Simulation summary

Formula	Space group	Case	Theory	Result
Sn$_2$Si$_3$CGe$_4$	R3m, #160	(0001) plane strained biaxially by +1.5%	GFN1-xTB (tight binding)	energy relative to the unstrained cell 4.561 meV/atom; mean in-plane stress, positive in tension 2.056 GPa
15R-zinc sulfide	-	uniaxial strain ε = -0.5% along [1-100]	SevenNet-0 (machine-learned potential)	energy relative to the unstrained cell 0.137 meV/atom; uniaxial stress, positive in tension -0.429 GPa
Cd$_5$SeTe$_4$	I4/mmm, #139	uniaxial strain ε = -2% along [110]	SevenNet-l3i5 (machine-learned potential)	energy relative to the unstrained cell 2.135 meV/atom; uniaxial stress, positive in tension -1.272 GPa
PtNi$_4$Zn$_5$	C2/m, #12	uniaxial strain ε = -1.5% along [100]	GGA-PBEsol	energy relative to the unstrained cell 1.060 meV/atom; uniaxial stress, positive in tension -1.799 GPa
WMoS$_3$Te	Imm2, #44	-2.25% (010) biaxial strain, out-of-plane dimension fixed	PBE+D3(BJ)	energy relative to the unstrained cell 16.34 meV/atom; mean in-plane stress, positive in tension -6.139 GPa
Cd3AlGaSnO8	Cm	+2% biaxial strain in the (010) plane, other dimensions held	GGA-PBE	energy relative to the unstrained cell 9.610 meV/atom; mean in-plane stress, positive in tension 5.932 GPa
LiCo$_3$O$_6$	C2/m, #12	(001) plane strained biaxially by -1%	PET-OMat-S (machine-learned potential)	energy relative to the unstrained cell 2.082 meV/atom; mean in-plane stress, positive in tension -3.288 GPa
Cs2PtI6	Fm-3m	+1.6% biaxial strain in the (111) plane	r²SCAN+rVV10	energy relative to the unstrained cell 1.732 meV/atom; mean in-plane stress, positive in tension 0.434 GPa